{"formula": "Zr2Ti2SnSb", "sg": "I4mm", "xc": "DFT-r2SCAN", "density of electronic states g(E) within roughly 0.2 eV on either side of the Fermi level [states/eV per atom]": 0.779}
{"formula": "RuPd", "sg": "P-3m1", "xc": "MS-B86bl", "density of electronic states g(E) within roughly 0.2 eV on either side of the Fermi level [states/eV per atom]": 1.151, "average vF [10⁵ m/s]": 3.714}
{"formula": "OsGa", "sg": "Pm-3m", "case": "on the lattice of FeGa", "xc": "DFT-r2SCAN", "density of electronic states g(E) within roughly 0.2 eV on either side of the Fermi level [states/eV per atom]": 0.609, "average vF [10⁵ m/s]": 7.182}
{"formula": "Ga3AlNAs3", "sg": "Pmm2", "xc": "AM05", "density of electronic states g(E) within roughly 0.2 eV on either side of the Fermi level [states/eV per atom]": 0.036}